Simulation summary

## Ni2CuGa (I-4m2), on the lattice of Ni2CuAl
LDA (VWN) results
electronic density of states near the Fermi level (within about 0.2 eV): 0.538 states/eV per atom
average electron speed at the Fermi level: 4.822 10⁵ m/s
largest single-site spin moment (m$_{max}$): 0.000 μ_B

## ZrAl2Si (I-4m2)
PBEsol+SOC results
electronic density of states near the Fermi level (within about 0.2 eV): 0.229 states/eV per atom
average electron speed at the Fermi level: 4.050 10⁵ m/s

## SnGe3 (R3m)
PBEsol results
electronic density of states near the Fermi level (within about 0.2 eV): 0.068 states/eV per atom

## RhCu$_{5}$ intermetallic (P4/mmm)
BLYP results
electronic density of states near the Fermi level (within about 0.2 eV): 0.648 states/eV per atom

## Au$_{2}$Ag$_{3}$ intermetallic (C2/m)
HSE06 results
electronic density of states near the Fermi level (within about 0.2 eV): 0.224 states/eV per atom

## InLaPt$_{4}$ intermetallic (F$\bar{4}$3m)
LDA (VWN) results
electronic density of states near the Fermi level (within about 0.2 eV): 0.474 states/eV per atom

## C$_{3}$GePb$_{3}$Sn (R3m)
r²SCAN+SOC results
electronic density of states near the Fermi level (within about 0.2 eV): 0.329 states/eV per atom

## strontium cobalt silicide (SrCoSi$_{6}$) (P4/mmm)
r²SCAN+rVV10 results
electronic density of states near the Fermi level (within about 0.2 eV): 0.247 states/eV per atom